DFT results

formula & system & theory & remark & result \\
\hline
surface-fluorinated monoclinic HfO2(-111) (F coverage: 18.3 atoms/nm²) & etch step *HfF4 + HCl(g) → *HfF4-Cl + H (on 1 O) (HCl splitting its H-Cl bond), Hf site, CN = 7, starting bonds (Å): O 1.96/1.98/2.22, F 2.01/2.05/2.14/2.34, cell 1.31 nm² & r2SCAN+rVV10 & the surface is metastable, as it has a lower form & r(Hf-Cl) at the TS, bond formed 2.58 angstrom; chlorine-hydrogen distance in the transition-state geometry, for the bond that breaks 1.61 angstrom; ω_imag at the TS, lower bound on its absolute value 478 cm⁻¹ \\
bare RuO2(110) & reaction HfCl4 → HfCl3* + Cl* (dissociative adsorption), 1.18 nm² cell & r2SCAN+rVV10 & r2SCAN+rVV10's magnetism here may be an artefact & transition-state interatomic distance of the Hf–Cl bond broken in the reaction 3.24 angstrom; νi(TS), lower bound 46 cm⁻¹ \\
molybdenum (110) surface with half a monolayer of oxygen adsorbed in three-fold hollows in a (2×1) pattern & reaction HfCl4 → HfCl3* + Cl* (dissociative adsorption), 1.12 nm² surface cell & r2SCAN+rVV10 & other bonds change too & transition-state interatomic distance of the Hf–Cl bond broken in the reaction 2.40 angstrom; νi(TS), lower bound 30 cm⁻¹ \\
(0001) surface of ruthenium with all fcc hollow sites occupied by hydrogen atoms & reaction HfCl4 → HfCl3* + Cl*, 1.01 nm² supercell & r2SCAN+rVV10 & - & Hf–Cl separation at the saddle point for the bond that breaks 3.21 angstrom; lower bound on the imaginary frequency along the reaction coordinate at the transition state 61 cm⁻¹; zero-point correction to the TS energy referenced to the separated reactants 0.04 eV \\